Task: estimate the r2SCAN result for Mo3Nb2 [C2/m, #12].
Answer: lattice constant a 13.15 Å, lattice constant b 4.529 Å, lattice constant c 2.794 Å, density 9.541 g/cm³, mean distance to the nearest neighbour 2.717 Å and β of the conventional cell 97.92 °

Task: estimate the r2SCAN result for Ca3LaY3Te8 [R-3m].
Answer: lattice constant a 8.823 Å and lattice constant c 21.91 Å

Q: What does r2SCAN give for the Mn_Al defect in Al2Ru [I4/mmm, #139] (1 in 32)?
A: The lattice constant a is 3.119 Å, the lattice constant c is 8.476 Å, the mean distance from the doped site to its 14 nearest neighbours is 2.802 Å and the change in volume per atom is 0.159 %.

Task: estimate the r2SCAN result for Se substituting for Sb in CsSnSb [P3m1] (1 in 9).
Answer: lattice constant a 4.541 Å, lattice constant c 7.036 Å, mean distance from the doped site to its 3 nearest neighbours 2.895 Å and change in volume per atom -0.126 %